Calculated properties

RbLiZnO2 [I-4m2] was studied in r2SCAN+rVV10, where its energy of formation equals -1.72 eV per atom.
Ba2O5Se [#12] was studied in r2SCAN0, where its computed least direct gap equals 5.03 eV, its density equals 4.86 g/cm³ and its energy above competing phases equals 9 meV/atom.
Within r2SCAN, ordered Sn0.75Ge0.25O2 [#154] is found to have a shear modulus of 5 GPa and a Young's modulus of 15 GPa.
Within r2SCAN, AlTa3C2 MAX phase is found to have a redness a* less yellowness b* of -6.7.
ZnCN2 [I-42d] was studied in r2SCAN, where its lattice thermal conductivity along a at 300 K by the Boltzmann equation in r2SCAN equals 5.95 W/(m K), its lattice thermal conductivity along b at 300 K by the Boltzmann equation in r2SCAN equals 5.95 W/(m K), its lattice thermal conductivity along c at 300 K by the Boltzmann equation in r2SCAN equals 7.11 W/(m K), its free path beyond which half of the heat is carried at 300 K by the Boltzmann equation in r2SCAN equals 46.1 nm, its mean lattice thermal conductivity with one isotope of each element at 300 K by the Boltzmann equation in r2SCAN equals 6.42 W/(m K) and its share of the heat-carrying phonons' scattering that is by four-phonon collisions at 300 K by the Boltzmann equation in r2SCAN equals 31.4 %.
Within r2SCAN+rVV10, Zn2CaP2 [#164] is found to have a net moment of 0.00 μB per atom.
Sn4TiO10 [#2] was studied in HSE06 with spin-orbit coupling where it matters, averaged at 300 K, over all directions, where its mean hole mass in HSE06 equals 1.71 mₑ.
tetragonal TlSe was studied in HSEsol, where its computed band gap equals 0.48 eV. When it is measured, the band gap is 0.75 eV (tetragonal).
Within Boltzmann equation in the hybrid HSE06, Ca3BN3 [#123] is found to have a share of the lattice thermal conductivity that is tunnelling between modes at 300 K by the Boltzmann equation in HSE06 of 2.55 %, a ratio of the best direction's lattice thermal conductivity to the worst's at 300 K by the Boltzmann equation in HSE06 of 2.86, a lattice thermal conductivity in its worst direction at 300 K by the Boltzmann equation in HSE06 of 4.16 W/(m K), a mean width of the phonons, as a share of their frequency, at 300 K by the Boltzmann equation in HSE06 of 1.83 % and a mean lattice thermal conductivity in HSE06 at 300 K of 9.31 W/(m K).
Within Boltzmann equation in r2SCAN, ordered Mg0.25Zn0.75Se [#215] is found to have a share of the lattice thermal conductivity that is tunnelling between modes at 300 K by the Boltzmann equation in r2SCAN of 1.57 %, a ratio of the best direction's lattice thermal conductivity to the worst's at 300 K by the Boltzmann equation in r2SCAN of 1.00, a lattice thermal conductivity in its worst direction at 300 K by the Boltzmann equation in r2SCAN of 13.22 W/(m K), a mean width of the phonons, as a share of their frequency, at 300 K by the Boltzmann equation in r2SCAN of 0.78 % and a mean lattice thermal conductivity in r2SCAN at 300 K of 13.2 W/(m K).
Within r2SCAN, BiGdTe [#129] is found to have a volume of 30.4 Å³ per atom.
The (0001) surface of AlFeNaH6 [#149] (alternate slab termination, spin-restricted) was studied in r2SCAN+rVV10 (remark: may be polar), where its surface energy equals 0.95 J/m².
La2H3O [#224] was studied in r2SCAN+rVV10, where its volume equals 15.1 Å³ per atom.
Within HSE06, CaSb4O9 [#13] is found to have a net moment of 0.00 μB per atom.
The (0 1 0) surface of IrLiK3O4 [#15] was studied in r2SCAN, where its ionization potential equals 2.32 eV.
Within r2SCANh, ordered Ba0.5Sr0.5O [#166] is found to have an electronic permittivity of 3.59, a lowest optical vibration at Γ of 79 cm⁻¹ and a highest vibration at Γ, with the longitudinal shift of 446 cm⁻¹.
Within r2SCAN+U, the (10-17) surface of NiGeO3 [R-3] is found to have a surface energy of 1.27 J/m².
Within r2SCAN, Cr2VO6 [P42/mnm] is found to have an energy of formation of -2.36 eV per atom.
Within r2SCAN, Sn4Ac2Ca3 [#14] is found to have a volume of 32.8 Å³ per atom.
ordered Ga0.75Al0.25N [#6] was studied in r2SCAN, where its volume equals 11.1 Å³ per atom.
Within r2SCAN, GaCa2Ge [#38] is found to have a volume of 25.4 Å³ per atom.
The (1 2 1) surface of Pt3Ba2Ge5 [#72] was studied in r2SCAN, where its work function equals 2.39 eV.
NiMgO2 [#123] was studied in r2SCAN+U, where its net moment equals 0.00 μB per atom.
InCo4AgSe8 [#216] was studied in r2SCAN, where its density equals 6.55 g/cm³, its energy above competing phases equals 23 meV/atom and its cohesive energy equals 3.54 eV/atom.
Within HSE06, SnCs2Sb2S6 [#147] is found to have a computed band gap of 1.99 eV.
Within r2SCAN+rVV10 with independent particles and HSE06's gap, RhAgK2Br6 [#164] is found to have a spread of the onset of absorption between polarisations of 0.41 eV, an electronic permittivity by independent particles of 3.96, a limiting solar efficiency of a film 500 nm thick of 11.8 % and an absorption coefficient at 589 nm of 0.00 per μm.
Lu2Co3Al [R-3m] was studied in r2SCAN, where its root-mean-square Fermi velocity equals 3.68 10⁵ m/s.
ScPtBi [F-43m] was studied in r2SCAN+rVV10, where its net moment equals 0.00 μB per atom.
Within r2SCAN, Cu3Ni2Ba [#63] is found to have a density of 7.48 g/cm³, an energy above competing phases of 34 meV/atom, a cohesive energy of 3.82 eV/atom and a states at Fermi level of 0.72 per eV per atom.
MgCr2V2S8 [Imm2] was studied in r2SCAN, where its energy of formation equals -1.11 eV per atom.
Cu2CdSnTeS3 [Cm] (temperature: 300) was studied in r2SCAN, where its lattice thermal conductivity in its best direction at 300 K by the Boltzmann equation in r2SCAN equals 4.74 W/(m K), its mean lattice thermal conductivity with one isotope of each element at 300 K by the Boltzmann equation in r2SCAN equals 4.52 W/(m K), its share of the heat-carrying phonons' scattering that is by four-phonon collisions in r2SCAN at 300 K equals 17.7 %, its free path beyond which half of the heat is carried at 300 K by the Boltzmann equation in r2SCAN equals 116.4 nm, its lattice thermal conductivity along a at 300 K by the Boltzmann equation in r2SCAN equals 4.67 W/(m K) and its lattice thermal conductivity along b at 300 K by the Boltzmann equation in r2SCAN equals 4.74 W/(m K).
Within r2SCAN, ZrAgZn [I4mm] is found to have a volume of 17.9 Å³ per atom.